Calculated properties

Within SCAN, the potassium silver oxide KAgO2 (space group Pmmm) (-3% biaxial strain in the (001) plane) (remark: doubtful) is found to have a hole conductivity effective mass (directional harmonic mean) of 1.675 mₑ.
ilmenite-type zinc metagermanate (space group R-3) (+1.5% shear strain between [0001] and [1-100]) was studied in PBEsol (remark: doubtful), where its hole conductivity effective mass (directional harmonic mean) equals 2.071 mₑ.
Experimentally, unstrained CuAlS2 (I-42d) has a hole mass of 1.1 m_e (single crystal, heavy holes, topmost valence band V1, from exciton translation mass 1.0-1.3, exciton reflectivity analysis). Within SCAN, CuAlS2 (copper aluminum disulfide) (space group P4_2/m) (on the lattice of CuAlSe2) is found to have a hole conductivity effective mass (directional harmonic mean) of 1.535 mₑ.
Within r2SCAN-L, Mg2Pb2ZnSe5 (space group Imm2) (remark: doubtful) is found to have a hole conductivity effective mass (directional harmonic mean) of 0.645 mₑ.
Within TM, ScHfNO2 (space group I212121) is found to have a hole conductivity effective mass (directional harmonic mean) of 0.964 mₑ.
C6H7NSe3 (space group P2_1/m) was studied in SG4 (remark: doubtful), where its hole conductivity effective mass (directional harmonic mean) equals 1.248 mₑ.
C6H10Cl4N4Pt (space group P-1) (at 1.5 GPa) was studied in optB88-vdW (remark: doubtful), where its hole conductivity effective mass (directional harmonic mean) equals 4.223 mₑ.
Within HSE06, the magnesium nickel tin oxide MgNiSn2O6 (space group R3) is found to have a hole conductivity effective mass (directional harmonic mean) of 2.014 mₑ and a max. atomic spin moment ms of 1.756 Bohr magnetons.
SrHOBr (space group P63mc) (on the lattice of SrHOCl) was studied in PBEsol+D3, where its hole conductivity effective mass (directional harmonic mean) equals 1.326 mₑ.
Cd4MgSTe4 (space group Cm) was studied in r²SCAN, where its hole conductivity effective mass (directional harmonic mean) equals 0.279 mₑ.
C2HgN2O2 (space group C2/m) was studied in r2SCAN+D4 (remark: doubtful), where its hole conductivity effective mass (directional harmonic mean) equals 1.571 mₑ.
Ga3AlPAs3 (space group P3m1) was studied in PBEsol+SOC, where its hole conductivity effective mass (directional harmonic mean) equals 0.148 mₑ.
Within r²SCAN, CaIn2Po4 (space group I422) is found to have a hole conductivity effective mass (directional harmonic mean) of 0.170 mₑ.
Within LDA, the tantalum niobium oxide TaNbO5 (space group Pm) (+0.8% biaxial strain in the (001) plane) (remark: doubtful) is found to have a hole conductivity effective mass (directional harmonic mean) of 2.069 mₑ.
the magnesium gallium hafnium oxide MgGa2HfO6 (space group R3) was studied in rSCAN (remark: doubtful), where its hole conductivity effective mass (directional harmonic mean) equals 2.272 mₑ.
C6H5FN2 (space group P-1) was studied in rVV10 (remark: doubtful), where its hole conductivity effective mass (directional harmonic mean) equals 4.402 mₑ.
Within r²SCAN, the indium gallium aluminum antimonide In2Ga2Al3Sb7 (space group R3m) (remark: doubtful: the gap is so narrow that the bands may be inverted) is found to have a hole conductivity effective mass (directional harmonic mean) of 0.085 mₑ.
Rb2GeClBr5 (space group I4mm) (+2.4% biaxial strain in the (001) plane) was studied in PBEsol+D3 (remark: doubtful), where its hole conductivity effective mass (directional harmonic mean) equals 1.369 mₑ.
Within vdW-DF2, Mg4ZnSe5 (space group R3m) is found to have a hole conductivity effective mass (directional harmonic mean) of 0.463 mₑ.
Na2AlBSe4 (space group I-4) was studied in r2SCAN-L, where its hole conductivity effective mass (directional harmonic mean) equals 0.559 mₑ.
MgGaInSe2STe (space group P1) was studied in SG4, where its hole conductivity effective mass (directional harmonic mean) equals 0.326 mₑ.
Rb2CdGeSe4 (space group I-4) (+1.5% shear strain between [100] and [001]) was studied in SOGGA11, where its hole conductivity effective mass (directional harmonic mean) equals 1.538 mₑ.
Within HSE06+D3, CH4 (space group I-43m) (at 1 GPa) (remark: doubtful) is found to have a hole conductivity effective mass (directional harmonic mean) of 1.622 mₑ.
Within LDA, Pb3ZnSTe3 (space group R3m) is found to have a hole conductivity effective mass (directional harmonic mean) of 0.663 mₑ.
Within r²SCAN, YAlGeO5 (space group Pbam) (+1.12% shear strain between [100] and [001]) (remark: doubtful) is found to have a hole conductivity effective mass (directional harmonic mean) of 1.771 mₑ.
Within r²SCAN, GeSi13 (space group Cm) (+1.6% uniaxial strain along [010], other dimensions held) is found to have a hole conductivity effective mass (directional harmonic mean) of 0.214 mₑ, a strain energy of 3.069 meV per atom and a σ (uniaxial, tension positive) of 3.011 GPa.
C15H7Cl2N4O2 (space group P2_1/c) (at 2 GPa) was studied in rVV10 (remark: doubtful: the gap is so narrow that the bands may be inverted), where its hole conductivity effective mass (directional harmonic mean) equals 0.725 mₑ.
Within r²SCAN, ZnAl4As4S (space group R3m) (-3.6% biaxial strain in the (0001) plane, other dimensions held) is found to have a hole conductivity effective mass (directional harmonic mean) of 0.358 mₑ, a strain energy of 36.36 meV per atom and a mean in-plane stress σ∥ (positive = tensile) of -7.828 GPa.
Within EV93, ZrSn2S6 (space group P-31c) is found to have a hole conductivity effective mass (directional harmonic mean) of 1.163 mₑ.
Within r²SCAN, keatite (silica) (space group P4_32_12) (remark: doubtful) is found to have a hole conductivity effective mass (directional harmonic mean) of 3.156 mₑ.
Within TASK, Cs3SO4H (space group P-43m) (+1% uniaxial strain along [111]) is found to have a hole conductivity effective mass (directional harmonic mean) of 0.709 mₑ.
Mg2SnSe4 (space group Fd-3m) was studied in LAK, where its hole conductivity effective mass (directional harmonic mean) equals 0.652 mₑ.